[r²SCAN] FeRuN4 (P21212), 2 + 2 superlattice: average distance d_avg from Fe to the 6 nearest atoms = 1.991 angstrom